DFT results

When Tm2O2S (P-3m1) is calculated with HSE (remark: 4f moments left out), the net spin moment is 0.0 μ_B/atom.

When trigonal Ag2GaAlO4 (P-3m1, trigonal) is calculated with r²SCAN, the net spin moment is 0.0 μ_B/atom.

We ran r2SCAN+rVV10 on monoclinic CsAuTe2Se (C2/c, monoclinic) and found that its net spin moment is 0.0 μ_B/atom.

We ran r²SCAN on triclinic MnAl15Sn8O32 (P1, triclinic) (remark: the magnetic order is undecided) and found that its net spin moment is 0.1 μ_B/atom.

We ran HSE on tetragonal MgGaAlO4 (P4_122, tetragonal) and found that its net spin moment is 0.0 μ_B/atom.

We ran r²SCAN on tetragonal Zr4MnBi2 (I4/mcm, tetragonal) and found that its net spin moment is 0.0 μ_B/atom.

When CuSi64 (R-3m) is calculated with r²SCAN, the net spin moment is 0.0 μ_B/atom.

When orthorhombic Pd9Si2 (Pnma, orthorhombic) is calculated with GGA-PBEsol, the net spin moment is 0.0 μ_B/atom.

We ran r²SCAN on Sc2Mo (Cmme) and found that its net spin moment is 0.0 μ_B/atom.

We ran HSE06+D3 on trigonal Mg7CdIn8Se16S4 (P3m1, trigonal) and found that its net spin moment is 0.0 μ_B/atom.

We ran r²SCAN on cubic Ir7Al (Fm-3m, cubic) and found that its net spin moment is 0.0 μ_B/atom.

When tetragonal Cu2ZnO4 (I4_1/amd, tetragonal) is calculated with r²SCAN, the net spin moment is 0.0 μ_B/atom.